Calculated properties

## TiAu₉ (C2/m)
GAM results
average DOS within approximately ±0.4 eV of the Fermi level: 0.466 states/eV per atom

## Zr₆CrN₇ (R3̄m), neutral Cr-on-Zr antisite defect (Cr_{Zr}) (site 3 of 3), 42-atom cell
r²SCAN+rVV10 results
average DOS within approximately ±0.4 eV of the Fermi level: 0.308 states/eV per atom
spin polarization P close to the Fermi level: 0.04 %
max. atomic spin moment m_s: 2.498 μB

## TiIr₄Zn₂Ga (P4/mmm), neutral Ti-site vacancy (V_{Ti}), 32-atom cell
r²SCAN+SOC results
average DOS within approximately ±0.4 eV of the Fermi level: 0.372 states/eV per atom

## Mn₂Pd₅Sb (Pbam)
PBEsol results
average DOS within approximately ±0.4 eV of the Fermi level: 0.447 states/eV per atom
max. atomic spin moment m_s: 4.063 μB

## SrMgPt₂Zn (I4̄m2), La dopant on a Sr site (La_{Sr}), 1 in 5
WC results
average DOS within approximately ±0.4 eV of the Fermi level: 0.379 states/eV per atom

## CaCo₂SiGe (I4mm), As dopant on a Si site (As_{Si}), 1 in 5
LDA results
average DOS within approximately ±0.4 eV of the Fermi level: 0.578 states/eV per atom

## niobium monosulfide (P3m1)
vdW-DF3-opt1 results
average DOS within approximately ±0.4 eV of the Fermi level: 0.607 states/eV per atom

## Zr₂N (I4₁/amd), O dopant on a N site (O_{N}), 1 in 10
PBEsol results
average DOS within approximately ±0.4 eV of the Fermi level: 0.455 states/eV per atom

## FeAg₃C₆N₆ (P3̄1m)
vdW-DF2 results
average DOS within approximately ±0.4 eV of the Fermi level: 0.375 states/eV per atom
spin polarization P close to the Fermi level: -53.68 %
max. atomic spin moment m_s: 0.739 μB

## Ti₃Mn₈Al (P3m1)
MS-B86bl results
average DOS within approximately ±0.4 eV of the Fermi level: 1.075 states/eV per atom

## Cr3Si-type Nb₃Pt, Ca dopant on a Nb site (Ca_{Nb}), 1 in 24
PBEsol results
average DOS within approximately ±0.4 eV of the Fermi level: 0.990 states/eV per atom

## ordered Ti₃Mo₀.₅W₀.₅Si₄ (Cmmm)
TM results
average DOS within approximately ±0.4 eV of the Fermi level: 0.592 states/eV per atom